First-principles data

compound & space group & method & remark & result \\
\hline
YNiGe & Pnma & DFT (r2SCAN) & - & Ge 4p PDOS per atom integrated over occupied states 3.2; occupied Ge 4p band centre relative to E$_F$ -2.79 eV \\
manganese rhodium oxide MnRhO$_4$ & No. 14 & r²SCAN+U & - & stiffness coefficient c$_{44}$ 160 GPa; stiffness coefficient c$_{55}$ 109 GPa; stiffness coefficient c$_{66}$ 200 GPa; stiffness coefficient c$_{15}$ 45.0 GPa; stiffness coefficient c$_{25}$ -39.6 GPa; stiffness coefficient c$_{35}$ 26.1 GPa \\
Ca$_5$AgZn$_2$ intermetallic & No. 140 & DFT (r2SCAN) & - & hyperbolic window width 0.00 eV; interband ε$_2$ averaged over 800–2500 nm 35 \\
lanthanum yttrium phosphide LaY$_2$P & No. 166 & r²SCAN+rVV10 & - & ε$_1$ at 633 nm -2.4; Im(ε) at 633 nm 9.6 \\
barium gold phosphide Ba$_2$Au$_3$P & No. 25 & DFT (r2SCAN) & - & mean Ba Bader volume 26.3 Å^3; mean Au Bader volume 28.7 Å^3; mean P Bader volume 24.9 Å^3 \\
La$_3$RhGa intermetallic & No. 12 & DFT (r2SCAN) & - & unscreened Drude plasma energy 2.59 eV; lowest principal unscreened plasma frequency 2.44 eV; lowest plasmon excitation energy 10.70 eV; −ε$_1$/ε$_2$ at 633 nm 0.12; solar absorptance of an opaque sample 41 %; light transmittance τ$_v$ of a 10 nm layer 23 % \\
Sr$_4$SBr$_6$ & No. 137 & hybrid DFT (HSE06) & - & calculated direct band gap 4.96 eV; bandgap calculated with spin–orbit coupling (SOC) 4.93 eV \\
lithium neodymium tungsten oxide Li$_3$Nd$_3$W$_2$O$_{12}$ & No. 230 & DFT (r2SCAN) & 4f levels left out & calculated electronic band gap 3.7 eV \\
Ca$_8$GaAl$_2$ intermetallic & No. 12 & DFT (r2SCAN) & - & density of states at the Fermi level 0.29 per eV per atom \\
Mg$_2$In$_{12}$Sn$_5$ intermetallic & No. 12 & DFT (r2SCAN) & - & worst-axis ρ$_{0λ}$ 21.0 ×10⁻¹⁶ Ω m² \\
cesium gold telluride CsAuTe & No. 51 & r²SCAN+rVV10 & - & m$_e$* 0.36 mₑ \\
AlTeBr & C2/m & r²SCAN+rVV10 & - & electron DOS effective mass 0.85 mₑ; CB effective density of states at 300 K 2e+19 cm⁻³; CB1–CB2 separation 1.25 eV; effective hole mass 0.91 mₑ; density of states effective mass of holes 1.6 mₑ; effective density of states in the valence band at 300 K 4.9e+19 cm⁻³ \\
calcium nickel zinc phosphide Ca$_3$Ni$_2$Zn$_2$P$_4$ & No. 164 & DFT (r2SCAN) & - & density of states at the Fermi level 0.35 per eV per atom \\
Ta$_3$Nb$_2$Mo$_2$ intermetallic & No. 166 & DFT (r2SCAN) & - & density of states at the Fermi level 0.97 per eV per atom \\
indium selenide In$_5$Se$_6$ & No. 12 & r²SCAN+rVV10 & - & formation energy from the elements -0.6 eV atom⁻¹ \\
Fr$_4$CdBi$_2$ intermetallic & No. 166 & r²SCAN + spin-orbit coupling & - & valence-band spin splitting Δ$_v$ 0.00 meV; linear-in-k valence-band spin-splitting parameter 0.00 eV Å; SOC-induced conduction-band spin splitting 0.00 meV; conduction-band spin-splitting coefficient α 0.00 eV Å \\